When the point defect $\mathrm{Sn_{Sb}}$ (next to 2 Al and 2 Ga) in ordered Ga$_{0.75}$Al$_{0.25}$Sb [Pmm2] (1 in 16) is calculated with PBEsol (remark: doubtful), the energy of substitution is 0.6 eV.
When Na$_2$NbO$_6$Ta [R3] is calculated with PBE, the V/N is 12 Å³/atom.